Simulation summary

| Crystal | Symmetry | Method | Mean atomic volume [A^3/atom] |
|---|---|---|---|
| monoclinic manganese chromium tungsten oxide MnCrWO₆ | C2, #5 | r²SCAN+U | 10 |
| monoclinic iron gallium molybdenum oxide Fe₄GaMoO₈ | Cm, #8 | r²SCAN+U | 11 |